Calculated properties

Compound, Symmetry, Method, Remark, Total magnetic moment per atom [Bohr magnetons per atom]
Ca5Sm2Rh, C2/m, GGA-PBEsol, 4f moments left out, 0.0